rev-vdW-DF2//r2SCAN+rVV10 run on hydroxylated rutile SnO2(110) with 4.7 terminal OH and 4.7 μ-OH per nm², reaction O-H* + O-Sn(OH)3* → (O)2Sn(OH)2* + H2O (condensation; following O-H* + SnCl4 → O-SnCl3* + HCl and then O-SnCl3* + H2O → O-SnCl2(OH)* + HCl and then O-SnCl2(OH)* + H2O → O-SnCl(OH)2* + HCl and then O-SnCl(OH)2* + H2O → O-Sn(OH)3* + HCl; the grafted Sn is bonded to one O and one OH of the surface), 1.29 nm² cell (remark: not checked against measurements; sensitive to the slab's thickness) finished: activation barrier = 0.00 eV, overall barrier (largest rise from any state to a later one, desorption included) = 1.06 eV
rev-vdW-DF2//r2SCAN+rVV10 run on unpassivated Ag(111) surface, reaction W(CO)6 → W(CO)5* + CO* (dissociative adsorption), 1.15 nm² cell (remark: r2SCAN+rVV10 missed its lab check on barriers) finished: activation barrier (from the adsorbed state) = 1.04 eV, transition-state energy (relative to the separated reactants) = 0.77 eV, reverse barrier = 0.87 eV, overall barrier (largest rise from any state to a later one) = 1.04 eV
HSE06-D3(BJ)//r2SCAN+rVV10 with a ωB97M-V cluster correction run on amorphous SiO2 with 4.1 OH per nm², reaction O-H* + O-Al(OiPr)2* → (O)2Al(OiPr)* + iPrOH (later ligand exchange; following O-H* + Al(OiPr)3 → O-Al(OiPr)2* + iPrOH; the grafted Al is bonded to one O and one OH of the surface), 1.45 nm² cell (remark: r2SCAN+rVV10 missed its lab check on barriers; one patch of a glass that a learned potential made) finished: activation barrier = 0.19 eV, reverse barrier (from the adsorbed products) = 0.40 eV, overall barrier (largest rise from any state to a later one, desorption included) = 1.88 eV
RPBE//r2SCAN+rVV10 run on H/Si(110) at a coverage of one H on every top-layer Si atom, etch step (*Si)(*SiH)SiH2 → the surface without it + SiH2(g) (SiH2 leaving; once the site has reacted with 1 H2), 1.25 nm² cell (remark: r2SCAN+rVV10 missed its lab check on barriers; no saddle was found) finished: activation barrier = 2.37 eV
HSE06-D3(BJ)//r2SCAN+rVV10 with a ωB97M-V cluster correction run on otherwise H-covered Ge(001)-2×1, reaction Si2Cl6(g) → Si2Cl5* + Cl* (dissociative adsorption) at the two atoms of one dimer (bare Ge and bare Ge), 2.56 nm² cell (remark: r2SCAN+rVV10 missed its lab check on barriers; a barrierless path may exist) finished: activation barrier (from the adsorbed state) = 0.52 eV, transition-state energy (relative to the separated reactants) = -0.20 eV, reverse barrier = 1.92 eV, overall barrier (largest rise from any state to a later one) = 0.52 eV
RPBE//r2SCAN+rVV10 run on a-Si3N4 surface model with 4.3 NH2 sites and 4.3 NH sites per nm², etch step (*N)SiF3 + HF(g) + NH3(g) → *NH + NH3(g) + SiF4(g) (HF breaking the last Si-N back bond, with NH3 as the proton's relay; once the site has reacted with 2 HF), at the Si that starts bonded to F at 1.58, F at 1.58, F at 1.58 and N at 1.67 Å, whose 1.67 Å bond breaks, 1.16 nm² cell (remark: r2SCAN+rVV10 missed its lab check on barriers; its edge-sharing tetrahedra may be unusually reactive; one patch of a glass that a learned potential made; one site of one small amorphous model; the surface is metastable, as it has a lower form) finished: activation barrier (from the adsorbed state) = 0.82 eV, transition-state energy (relative to the separated reactants) = 0.38 eV, reverse barrier (from the adsorbed products) = 0.67 eV, overall barrier (largest rise from any state to a later one, desorption included) = 0.82 eV
RPBE//r2SCAN+rVV10 run on otherwise H-covered diamond(110), reaction C2H2(g) → C2H2* (addition to dangling bonds; one C atom bonds to the bare site) at a bare C atom, a neighbouring C bears H, 1.07 nm² cell (remark: r2SCAN+rVV10 missed its lab check on barriers) finished: activation barrier (from the adsorbed state) = 0.77 eV, transition-state energy (relative to the separated reactants) = 0.81 eV, reverse barrier = 0.47 eV, overall barrier (largest rise from any state to a later one) = 0.81 eV
ωB97M-V//r2SCAN+rVV10 run on otherwise adsorbate-free InN(11-20) surface, reaction H2O(g) + H* → OH* + H2(g) (exchange with a surface group; the molecule's H atom bonds to the surface group's H atom, and the rest of the molecule stays on the surface) at a surface In atom, 1.40 nm² cell (remark: not checked against measurements; a higher saddle may lie on the way; the barrier may be largely the molecule's release from another site; the saddle covers only part of the step) finished: activation barrier (from the adsorbed state) = 1.59 eV, transition-state energy (relative to the separated reactants) = 0.07 eV, reverse barrier (from the adsorbed products) = 0.00 eV, overall barrier (largest rise from any state to a later one, desorption included) = 1.75 eV
HSE06-D3(BJ)//r2SCAN+rVV10 run on clean AlAs(110), reaction PH2C(CH3)3(g) → PHC(CH3)3* + H* (dissociative adsorption; PHC(CH3)3 goes to the Al atom and H to the As atom) at two bonded surface atoms (bare Al and bare As), 1.36 nm² cell (remark: r2SCAN+rVV10 missed its lab check on barriers) finished: activation barrier (from the adsorbed state) = 1.54 eV, transition-state energy (relative to the separated reactants) = -0.06 eV, reverse barrier = 0.66 eV
RPBE//r2SCAN+rVV10 run on otherwise adsorbate-free Si(001)(2×1) whose topmost atomic layer is Ge, reaction Ga(C2H5)2* → GaC2H5* + H* + C2H4(g) (β-hydride elimination; the group's β H atom goes to a surface Ge atom that is three or more bonds from its site) at the two atoms of one dimer (Ge-Ga(C2H5)2 and Ge-H), 2.36 nm² cell (remark: not checked against measurements; the surface rearranged as it relaxed) finished: activation barrier = 0.91 eV, reverse barrier (from the adsorbed products) = 0.63 eV
r2SCAN+rVV10 run on Hf2Si2O5N2 in the amorphous state, reaction Si-O + NH3 → Si-NH2 + H-O of one molecule with one Si-O bond, at one 1.59 Å bond picked for a low transition state, with the attacked Si bonded to 3 O and 1 N, and the leaving O to 1 Si and 1 Hf at an angle of 132° to the bond (remark: barely checked against measurements; a learned potential made the glass; other bonds change too; probably about 0.2 eV too low, to judge by coupled cluster on molecules; the search is unsure in glasses with a metal; the highest of 3 saddles; includes the molecule's move from another atom, where it may react more easily) finished: activation barrier (from the molecule's lowest state beside the bond) = 1.91 eV
r2SCAN+rVV10 run on amorphous Si2N2O with 1.7 NH2, 3.4 OH and 3.4 NH per nm², reaction NH2* + H2O → OH* + NH3 (surface group's replacement), 1.18 nm² cell (remark: not checked against measurements; its edge-sharing tetrahedra may be unusually reactive; one patch of a glass that a learned potential made) finished: activation barrier (from the adsorbed state) = 1.23 eV, transition-state energy (relative to the separated reactants) = 0.31 eV, reverse barrier (from the adsorbed products) = 0.83 eV